Calculated properties

the gas-phase protolysis Ti(CH3)Cl3 + N2H4 → Ti(NH2NH)Cl3 + CH4; PBE0-D3(BJ)//ωB97X-D3(BJ) (remark: the same calculation in ωB97M-V missed its lab check on activation energies); singlet TS enthalpy relative to isolated reactants (T = 298 K): 11.3 kJ mol⁻¹